Calculated properties

| crystal | space group | method | remark | formation energy per atom [eV per atom] |
|---|---|---|---|---|
| In₂CoZr₃Hf₃ | P6̄2m, #189 | r2SCAN | - | -0.25 |
| Ti₃Br₅Cl | Cm, #8 | r2SCAN+D3(BJ) | - | -1.53 |
| Bi₂Sb₄STe₈ | Cm, #8 | SCAN+rVV10 | doubtful: it includes the strain energy of another functional's geometry | -0.13 |
| Zr₂Hf₃C₂N₃ | I4mm, #107 | SOGGA | doubtful: it includes the strain energy of another functional's geometry | -1.62 |
| La₂MgSiO₆ | I4/m, #87 | MACE-MPA-0 (machine-learned potential) | - | -3.30 |
| BiIrSe | P2₁/c, #14 | r2SCAN | - | -0.30 |
| PtFeTi₂Sb₂ | I4̄2d, #122 | MACE-MPA-0 (machine-learned potential) | - | -0.66 |
| Ag₃Zr₄ | I4/mmm, #139 | PBEsol | - | -0.12 |